Computed values

[r²SCAN+rVV10] β-Si₃N₄(0001) (6.0 NH₂/nm², 6.0 NH/nm²) after Cl substitution of 4.0 NH₂/nm², 1.50 nm² cell: energy of the highest occupied electronic state in the slab's upper half, with the vacuum level at zero = -5.83 eV, conduction band minimum of the slab's upper half relative to vacuum = -0.78 eV